Simulation summary

Calculations on SrGaB₂O₆ (space group R-3) ((0001) plane strained biaxially by -1%) with r2SCAN yield a lowest zone-center optical phonon frequency (negative if imaginary) of 124.3 cm^-1.
Calculations on FeRu3Ga12 (space group Amm2) with r²SCAN+rVV10 yield an electron band mass of 0.79 m0.